When NaMoTeO₆ [No. 163] is calculated with r²SCAN shifted to the HSE06 gap, the calculated absorption threshold measured from the band-gap energy is 0.09 eV, the photon energy hν at the 10 per micron onset of direct absorption is 1.87 eV, the α_direct at λ = 589 nm is 12 per μm and the theoretical maximum power conversion efficiency of a 0.5 μm thick solar cell from direct absorption is 23.7 %.
We ran HSE06 on Sr3MnSi2O8 [P-3m1] and found that its calculated band-gap energy is 4.97 eV.